DFT results

* P4₂/mnm RuO₂ (100)/Fm3̄m BaF₂ (111) stack, fit 3: r2SCAN+rVV10 minimum distance across the interface d_min 2.02 Å, interfacial dipole 2.00 eV
* P4/mmm MnPt (110)/P6₃/mmc TlInS₂ (101̄0) stack: r2SCAN+rVV10 (remark: this method failed a lab check: work of separation) work of separation per unit area 1.59 J/m^2
* Fd3̄m Mg₂GeO₄ (110)/P6₃/m Ba₄Ta₂O₉ (101̄0) stack, fit 2: r2SCAN+rVV10 with HSE06 band edges VBO (film relative to the substrate) -2.36 eV, CBO (film relative to the substrate) -2.71 eV
* P3̄m1 SrMg₂Bi₂ (101̄1)/P6₃mc BeO (112̄0) stack: r2SCAN+rVV10 work of separation per unit area 0.341 J/m^2, minimum distance across the interface d_min 2.26 Å, interfacial dipole 0.564 eV
* P3̄m1 ZrS₂ (0001)/F4̄3m SiC (111)B stack: r2SCAN+rVV10 work of separation per unit area 0.860 J/m^2, minimum distance across the interface d_min 2.19 Å, interfacial dipole 0.478 eV
* kagome Fe₃Sn₂: DFT-r2SCAN formation energy 0.07 eV/atom
* R3̄m B (101̄1)/Cmc2₁ Al₄CO₄ (110) stack: r2SCAN+rVV10 with HSE06 band edges VBO (film relative to the substrate) 2.27 eV, CBO (film relative to the substrate) -0.887 eV
* Pnma Ca₂Si (001)/P4/nmm LaSF (001) stack: r2SCAN+rVV10 with HSE06 band edges VBO (film relative to the substrate) 2.63 eV, CBO (film relative to the substrate) 0.958 eV
* P4/mmm MnIr (110)/R3̄m RbNdO₂ (101̄4) stack: r2SCAN+rVV10 minimum distance across the interface d_min 1.94 Å, interfacial dipole 3.07 eV
* Pnma ZrPtGe (100)/Im3̄m W (110) stack, fit 2: r2SCAN+rVV10 work of separation per unit area 3.85 J/m^2, minimum distance across the interface d_min 2.70 Å, interfacial contact potential -2.15 eV
* Fm3̄m SrF₂ (110)/I4mm BaSrTi₂O₆ (100) [perovskite (110)] stack: r2SCAN+rVV10 work of separation per unit area 0.760 J/m^2, minimum distance across the interface d_min 2.42 Å, interfacial dipole -1.42 eV
* Al₀.₉₃₇₅Ga₀.₀₆₂₅As₀.₃₇₅Sb₀.₆₂₅/InGaSb (In content 50%) grown on GaSb(001): HSE06 with spin–orbit coupling CBO (second layer relative to the first layer) -0.293 eV, VBO (first layer relative to the second layer) -0.684 eV, calculated band gap of the first layer 1.30 eV, calculated band gap of the second layer 0.328 eV